Computed values

crystal; space group; case; method; bond length H-B (at the defect, 96-site cell, one k-point) [Å]; mean distance from O to 2 B neighbours (for the defect's O, 96-site cell, one k-point) [Å]
h-boron nitride; P63/mmc; hydrogen–oxygen defect pair (H_i–O_N), Cs-symmetric defect with net charge +1, using measured cell parameters; HSE06; 1.358; 1.467